Computed values

Formula & Space group & Case & Functional & Remark & Density of states within about 0.2 eV of the Fermi energy [states/eV per atom] \\
\hline
Sr2Pd2Ga & C2/c & (010) surface, 11.9 Å film & DFT-HSE06 & - & 0.454 \\
HfGe2BiO8 & I-4m2 & (100) surface, 6.8 Å film & r2SCAN+D3(BJ) & - & 0.192 \\
Pd2AsTe & - & thin (11-20)-oriented layer, about 8 Å thick, with Se for the outermost Te & DFT-PBEsol & doubtful & 0.451 \\
tetragonal W6Mo (0 0 1) surface & I4/mmm & 11.0 Å film & DFT-HSE06 & - & 0.678 \\